Calculated properties

At the HSE12s level, the (11-20) face of NbAuAl (space group P-6m2) (13.1 Å film) (remark: doubtful: it includes the strain energy of another functional's geometry) shows a surface formation energy of 1.79 J/m^2.
According to DFT-LDA, the (100) surface of ZrCoCu2 (space group I4/mmm) (7.2 Å film) (remark: doubtful: it includes the strain energy of another functional's geometry) has a surface formation energy of 2.41 J/m^2.
At the DFT (PBEsol) level, the (100) surface of YZn2Ga2 (space group I4/mmm) (6.1 Å film) (remark: doubtful: the cells may differ in a second way, such as a distortion that only some of them made, so their differences needn't come from the stated change) shows a surface formation energy of 1.23 J/m^2.
According to HSE06 hybrid DFT, the (001) face of Y₄RhNi (space group C2/c) (7.6 Å film) (remark: doubtful: it includes the strain energy of another functional's geometry) has a surface formation energy of 1.09 J/m^2.
According to MS-B86bl, the (110) face of Sc₄HfRu (space group P4/mmm) (4.5 Å film) (remark: doubtful: it includes the strain energy of another functional's geometry) has a surface formation energy of 1.33 J/m^2.
According to r2SCAN+SOC, the (101) face of TaMoN (space group P4/nmm) (11.4 Å film) (remark: doubtful: it includes the strain energy of another functional's geometry) has a surface formation energy of 3.42 J/m^2.
According to PET-OMat-S (machine-learned potential), the (11-20) surface of AlNbC2 (space group R-3m) (4.7 Å film) has a surface formation energy of 2.63 J/m^2.
According to DFT-LDA, the (11-20) face of HfNiP (space group P6₃/mmc) (3.7 Å film) (remark: doubtful: it includes the strain energy of another functional's geometry) has a surface formation energy of 2.36 J/m^2.
At the BEEF-vdW level, the (110) face of Ba₈Pt₃Pd₂ (space group C2/m) (22.9 Å film) (remark: doubtful: it includes the strain energy of another functional's geometry) shows a surface formation energy of 0.41 J/m^2.
According to HSE06 hybrid DFT, the (11-20) face of LiMnIrO₆ (space group P312) (10.0 Å film) (remark: doubtful: it includes the strain energy of another functional's geometry) has a surface formation energy of -0.07 J/m^2.
According to vdW-DF, the (0001) face of Ir₂Rh (space group P-3m1) (13.2 Å film) has a surface formation energy of 2.46 J/m^2.
At the DFT-LDA level, the (10-10) surface of Y3Rh2NiIn3 (space group P-62m) (19.3 Å film) (remark: doubtful: it includes the strain energy of another functional's geometry) shows a surface formation energy of 1.67 J/m^2.
At the DFT (PBEsol) level, the (100) face of CaGa₃Al (space group I4mm) (6.5 Å film) shows a surface formation energy of 0.81 J/m^2.
At the r2SCAN meta-GGA level, the (10-10) face of SrCa₂MgAu₄ (space group R-3m) (5.7 Å film) shows a surface formation energy of 0.71 J/m^2.
At the DFT-LDA level, the (110) face of Ru₃GeSi₂ (space group P4/mmm) (6.2 Å film) (remark: doubtful: it includes the strain energy of another functional's geometry) shows a surface formation energy of 1.95 J/m^2.
According to HISS, the (11-20) face of ordered In₀.₅Ga₀.₅F₃ (space group R-3) (5.2 Å film) (remark: doubtful: it includes the strain energy of another functional's geometry) has a surface formation energy of 0.77 J/m^2.